Simulation summary

| Crystal | Space group | System | Functional | Remark | m_e* [m0] | lab value |
|---|---|---|---|---|---|---|
| H3Se2 | P1 | at 3 GPa | HSE06+D3 | - | 0.34 | - |
| C6H2F4O2 | P21/c | at 1.5 GPa | rVV10 | - | 0.60 | - |
| RbCaH3 | Pm-3m | +0.8% biaxial strain in the (001) plane | PBEsol+D3(BJ) | doubtful | 0.45 | - |
| TaKO3 | Pnma | at 3 GPa | PBEsol | - | 0.96 | TaKO3 (Pm-3m): electron mass = 0.5 m_e (density-of-states, degenerate n-type, Schottky barrier tunnelling) |
| C7BrF4N | Pna21 | at 2 GPa | r2SCAN+D3(BJ)+SOC | - | 2.90 | - |
| CoCsS2 | R3m | on the lattice of CsIrS2 | rVV10 | - | 0.65 | - |
| SrCF | C2/m | - | PBEsol | - | 0.87 | - |
| Ga3Se2S | P3m1 | +1.5% biaxial strain in the (0001) plane, other dimensions held | PBEsol+D3(BJ) | - | 0.12 | - |
| Zn6CdS7 | R3m | - | PBEsol | - | 0.16 | - |
| BaKP | F-43m | -1.2% biaxial strain in the (110) plane | PBEsol | - | 0.26 | - |
| Ag2Cs4AsP | Amm2 | - | PBEsol | doubtful | 0.36 | - |
| PtN2 | Pa-3 | - | HSE06 | - | 0.65 | - |